When CdSSe5Zn5 (#8) (strained +1.2% in shear between [001] and [010]) is calculated with PBEsol, the energy difference ΔE with respect to the unstrained lattice is 0.234 meV atom⁻¹ and the σ_shear is 0.276 GPa. We ran PBEsol on ZnV2O6 (C2) and found that its mean nearest-neighbour distance is 1.733 Å, its smallest first-neighbour distance of oxygen is 1.652 Å and its d_max from O to its first coordination shell is 1.979 Å. When Al3AsSb2 (#119) is calculated with optB86b-vdW, the C13 is 42.34 GPa, the C33 is 84.32 GPa, the C44 is 39.58 GPa, the Voigt-Reuss-Hill Poisson ratio ν_VRH is 0.267, the H_V (empirical estimate) is 4.711 GPa and the polycrystalline longitudinal sound velocity is 4.945 km s⁻¹. We ran PET-OMat-S (machine-learned potential) on InPd2Pt2 (#71) and found that its V/N is 16.4 Å³ per atom.